formula  symmetry  method  reflectance at 450 nm [%]  reflectance at 550 nm [%]  reflectance at 633 nm [%]  reflectance at 650 nm [%]
MgCuAg2  Fm-3m  DFT (r2SCAN)  50  93  96  96
Ba2Pt6ZnSi  R-3m  DFT (r2SCAN)  55  50  52  52
KBaAu2H6  C2/c  DFT (r2SCAN)  21  14  12  12
ScCuGa2  Cmcm  DFT (r2SCAN)  49  53  54  54
Mg2Co5SiB2  P4/mbm  DFT (r2SCAN)  44  49  49  49
Cs3Sn4Cl12  Im-3m  r²SCAN+rVV10  21  13  10  9
HfTa4B6  Cmmm  DFT (r2SCAN)  46  51  54  54
Sr2Ga5Al3  P-4m2  DFT (r2SCAN)  63  60  58  57